Simulation summary

neutral Si–N hydrolysis of SiF3-N(SiH3)2 (Si3N4 cluster model) in water, 3 additional explicit water molecules, pure water, associative mechanism by ωB97M-V/SMD//B3LYP-D4 (remark: this method missed its lab check; no saddle was found, so a constrained structure stands in for it) -> ΔG‡(TS1) vs. separated reactants (Si–O formation + H transfer, 25 °C) 29.4 kJ mol⁻¹
aqueous-phase Si-H cleavage reaction between HF and the SiH2(GeH3)-H cluster representing SiGe, extra explicit waters: 3, etchant: 1 M, mechanism: associative by LC-ωPBE-D3(BJ)/SMD//B3LYP-D4 (remark: this method missed its lab check; in ωB97M-V/SMD it lies below a neighboring minimum, so is no barrier from that side) -> free energy of activation from the separated reactants to the first transition state at 25 °C (Si–F bond formation with 2 hydrogen transfers) 75.7 kJ mol⁻¹